DFT results

Compound	Space group	Functional	Longitudinal wave velocity of the polycrystalline aggregate [km s⁻¹]	Polycrystalline shear wave velocity [km s⁻¹]	θ_D from elastic constants [K]
InSc₃Hf₅	Fmm2, #42	GGA-PBEsol	3.863	2.071	246.7